Simulation summary

DFT (r2SCAN) gives tetragonal LiAlS₂ (lithium aluminum disulfide) in I4̄2d, no. 122 a B0 of 49 GPa.

MACE-MPA-0 (machine-learned potential) predicts that rhombohedral Pb₅Co₂ in R3̄m, no. 166 has an E_f of 0.31 eV per atom.

DFT-PBEsol predicts that cubic SbGaO₃ in Pm3̄m, no. 221 (remark: without LO-TO splitting) has a highest Γ-point phonon frequency of 699 cm⁻¹.

DFT-PBEsol predicts that trigonal GaMnInBr₆ in P312, no. 149 (remark: doubtful) has an average electron effective mass of 0.55 m_e.

hybrid DFT (HSE06) gives orthorhombic SnCdZn₂O₄ in Imm2, no. 44 (remark: doubtful: it includes the strain energy of another functional's geometry) an E_f of -1.06 eV per atom.

PET-OMat-S (machine-learned potential) gives monoclinic Y₅CsS₈ in C2/m, no. 12 (-3.6% biaxial strain in the (001) plane, other dimensions held) an elastic strain energy of 26.11 meV atom⁻¹ and a mean in-plane stress (negative in compression) of -4.507 GPa.

DD-RSH-CAM gives rhombohedral MgGa₂O₄ (magnesium gallium oxide) in R3m, no. 160 a theoretical Eg (direct) of 5.917 eV.

DFT-PBEsol predicts that Nb5Mo3 in P4/mmm (-0.8% uniaxial strain along [001]) has a cell volume per atom of 16.5 Å3/atom.

hybrid DFT (HSE06) predicts that tetragonal Ni₉Fe₂Si in P4/mmm, no. 123 has a net spin moment of 1.16 μB per atom.

PET-OMat-S (machine-learned potential) gives HfCo6Sn in P4/mmm a VRH shear modulus G of 54.14 GPa, a VRH Young's modulus of 144.9 GPa, a C11 of 175.4 GPa, a C12 of 132.8 GPa, a C13 of 134.5 GPa and a C33 of 190.3 GPa.

SevenNet-0+D3(BJ) (machine-learned potential) predicts that orthorhombic ZrNa₂Cs₂Se₄ in C222, no. 21 has a lowest q = 0 optical phonon frequency ν_opt (minus sign if imaginary) of 25.18 cm⁻¹.

DFT (r2SCAN) gives Sr4O2TeSe in Amm2 a strong-absorption onset (α = 10 μm⁻¹) of 3.753 eV, an optical reflectivity at a wavelength of 589 nm of 15.34 %, a refractive index at 589 nm of 2.288, an extinction coefficient κ (λ = 589 nm) of 0.002, a refractive index at 193 nm of 1.784 and an extinction coefficient κ (λ = 193 nm) of 1.614.

DFT (r2SCAN) gives tetragonal W₄Zr₅ in I4/mmm, no. 139 (on the lattice of Nb5W4) a near-Fermi-level density of states (DOS, window half-width ≈ 0.2 eV) of 1.148 states/eV per atom.

BEEF-vdW gives rhombohedral PbFe₆Si in R3̄m, no. 166 (remark: doubtful: it includes the strain energy of another functional's geometry) an E_f of 0.12 eV per atom.

PET-OMat-S (machine-learned potential) gives orthorhombic Zn₅NiPdSr in Imm2, no. 44 an E_f of -0.29 eV per atom.

PET-OMAD-S (machine-learned potential) gives orthorhombic GaAlFe₂Cr₄ in Pmmn, no. 59 a cell volume per atom of 11.3 Å3/atom.